crystal & symmetry & functional & reflectivity at 450 nm [%] & reflectivity at 550 nm [%] & reflectivity at 633 nm [%] & reflectivity at 650 nm [%] \\
\hline
Zr4Ni7Ge6 & Im-3m & DFT (r2SCAN) & 46 & 49 & 52 & 53 \\